Calculated properties

According to harmonic transition-state theory on RPBE//rev-vdW-DF2, the reaction H2O* → OH* + H* on Ru(10-15) precovered with 2.2 TMM per nm² (1.35 nm² cell, tmm: trimethylenemethane) (remark: the layer has a lower arrangement that the search missed; counts from the reactant's rearranged layer; the search may have missed a lower arrangement of the layer; any barrier to entering the layer is left out) has a log10 of the reaction probability per collision from the gas (300 °C, if the layer doesn't block it) of -7.2.